According to r2SCAN+rVV10, polar orthorhombic (Pca21) Hf0.5Zr0.5O2 with Ca on 6.25% of the cation sites and compensating vacancies on 3.12% of the O sites (zero external stress, single Hf15Zr15Ca2O62 SQS cell, lowest-lying free (unconstrained) switching path found, 32-f.u. cell) has a transition-state cell volume normalised by the number of cation sites of 33.51 Å3 and a calculated band gap (at the transition state) of 4.03 eV.